Calculated properties

formula, symmetry, theory, result
triclinic WLi4O5, P-1, DFT-r2SCAN, square root of the a-axis mean-square displacement of O at 298 K 0.078 Å; r.m.s. amplitude of vibration of oxygen parallel to the b axis at 298 K 0.084 Å; rms displacement of O along c at 298 K 0.079 Å
monoclinic Mo2InCuO8, C2/c, DFT-r2SCAN, square root of the a-axis mean-square displacement of Cu at 298 K 0.096 Å; r.m.s. amplitude of vibration of copper parallel to the b axis at 298 K 0.112 Å; rms displacement of Cu along c at 298 K 0.082 Å; square root of the a-axis mean-square displacement of In at 298 K 0.069 Å; r.m.s. amplitude of vibration of indium parallel to the b axis at 298 K 0.078 Å; rms displacement of In along c at 298 K 0.075 Å